Compound; Space group; Case; Method; Remark; Result
monoclinic Ir2SbAsS2; #4; (001) surface plane, 5.9 Å thick; PBE; doubtful: it includes the strain energy of another functional's geometry; surface energy σ 1.05 J/m^2
monoclinic HfSSe; #10; sheet, 1 layer thick; optB88-vdW; -; ionization potential 6.09 eV
bcc Ta; -; substitutional Nb dopant (NbTa), 1 out of 32; PBE; -; "lattice parameter a 3.320 Å; average distance from the impurity site to the 8 nearest atoms 2.864 Å; relative change in mean atomic volume -0.056 %"
SrGeMoO6; P312; (11-20) surface, 7.7 Å film; PBE; -; ionization potential 7.14 eV
trigonal GeSi2C2Sn; #156; (11-20) surface plane, 7.0 Å thick; PBEsol; -; E_vac − E_CBM 4.30 eV
IrMoO5; Amm2; (010) surface, 7.9 Å film; revPBE; doubtful: it includes the strain energy of another functional's geometry; surface energy σ 0.44 J/m^2
trigonal AlGa2Sb3; #156; (11-20) surface plane, 6.6 Å thick; r2SCAN; -; E_vac − E_CBM 4.67 eV
Ru3IrO8; C2/m; neutral B interstitial, 24-atom cell; PBE; doubtful: the average over energy may be far from the value at the Fermi level itself, and can even change the other way; electronic DOS in a window of about ±0.4 eV centered on the Fermi energy 0.510 states/eV per atom
rhombohedral ordered Zn0.5Cd0.5Se; #160; neutral Zn vacancy (VZn), 28-atom simulation cell; PBEsol; -; "average outward displacement of the defect's nearest neighbors -0.082 Å; maximum atomic displacement in the host lattice 0.271 Å"
monoclinic ordered Sb2S1.5Te1.5; #8; -; PBE+D3; -; CBM effective mass 0.26 m_e
orthorhombic TiZr2HfO8; #65; substitutional La impurity at the Zr site (LaZr), 25% La doping; TPSS; -; "theoretical widest DOS gap near the Fermi level EF 2.573 eV; theoretical electronic gap between occupied and empty levels 0.000 eV"
normal spinel SnMg2O4; -; -; PBE+D3; -; formation energy -2.33 eV atom⁻¹
α-quartz SiO2; P3221; (0001) surface, 11.0 Å film; PBE; -; "separation of the film's two opposite outermost atomic planes 10.31 Å; shortest interatomic contact 1.533 Å"
tetragonal WTe2MoO12; #123; -; PBE; -; theoretical band gap 0.16 eV
hexagonal ordered Ta0.4Nb0.6N; #187; substitutional Hf impurity at the Ta site (HfTa), 1 out of 8; r2SCAN+SOC; doubtful; electronic DOS in a window of about ±0.4 eV centered on the Fermi energy 0.137 states/eV per atom
WSi2; -; (110) film, approximately 9 Å thick, with Mo on the outermost W sites; LDA; -; electronic DOS in a window of about ±0.2 eV centered on the Fermi energy 0.475 states/eV per atom
Bi2Se2Te; -; sheet; PBE+D3; -; E_vac − E_CBM 4.90 eV
GaP; C2/m; under -1% of biaxial strain in the (11-20) plane; PBEsol; -; "lattice parameter a 6.567 Å; b-axis length 3.850 Å; c-axis length 6.663 Å"
Pt2GeSi; Pmc21; -; r2SCAN; -; electronic DOS in a window of about ±0.2 eV centered on the Fermi energy 0.220 states/eV per atom
Mo3S4Se2; -; sheet; PBEsol; -; E_vac − E_CBM 4.01 eV
tetragonal CoTiZrSi2; #119; (100) surface plane, 7.5 Å thick; PBEsol; -; surface energy σ 1.98 J/m^2
monoclinic HgCd2MgTe4; #8; -; PBEsol; -; "lattice parameter a 17.00 Å; b-axis length 4.595 Å; c-axis length 7.920 Å; conventional-cell β 117.8 °"
monoclinic BiSb5Se3Te6; #8; -; r2SCAN+rVV10; -; "lattice parameter a 21.93 Å; b-axis length 4.216 Å; c-axis length 11.27 Å; volumetric mass density 6.431 g/cm3; average nearest-neighbor distance 2.985 Å; conventional-cell β 115.6 °"
trigonal SnGe2; #156; neutral Ge vacancy (VGe) (next to 1 Ge and 3 Sn), 24-atom simulation cell; optB86b-vdW; -; electronic DOS in a window of about ±0.4 eV centered on the Fermi energy 0.265 states/eV per atom